DFT results

Crystal	Theory	Remark	Thermopower at 300 K [μV/K]
W–Y metallic glass (69 at.% W and 31 at.% Y)	r²SCAN	a learned potential made the glass; not converged	2.3